Pd₆GeSi₂ (P-6), uniaxial strain ε = +1% along [0001]
functional: PBE
strain energy per atom: 0.296 meV/atom
uniaxial normal stress (compression negative): 0.687 GPa

cubic gallium(III) nitride, (001)-plane biaxial strain: +0.8%
functional: PBE
strain energy per atom: 1.148 meV/atom
mean in-plane stress σ∥ (positive = tensile): 1.910 GPa

Cd₄Hg₂SeTe₅ (P3m1), (0001)-plane biaxial strain: -2.4%
functional: PBEsol
strain energy per atom: 9.603 meV/atom
mean in-plane stress σ∥ (positive = tensile): -1.874 GPa

beta-Li2SO4 (P21/c), -2% uniaxial strain along [010]
functional: PBE
strain energy per atom: 1.046 meV/atom
uniaxial normal stress (compression negative): -1.135 GPa

zirconium titanate (I4₁/amd), (100)-plane biaxial strain: +0.5%
functional: rigid-ion Morse (force field)
strain energy per atom: 0.488 meV/atom
mean in-plane stress σ∥ (positive = tensile): 1.192 GPa

Pt₂Pd₂GeSi₃ (Pm), uniaxial strain ε = -2.25% along [010]
functional: SevenNet-l3i5 (machine-learned potential)
strain energy per atom: 1.383 meV/atom
uniaxial normal stress (compression negative): -1.236 GPa

TiWO5 (Amm2), +1.2% biaxial strain in the (001) plane
functional: vdW-DF-C09
strain energy per atom: 6.420 meV/atom
mean in-plane stress σ∥ (positive = tensile): 6.526 GPa

silicon dioxide (I-4m2), (100)-plane biaxial strain: -1.5%
functional: PBEsol
strain energy per atom: 3.742 meV/atom
mean in-plane stress σ∥ (positive = tensile): -1.721 GPa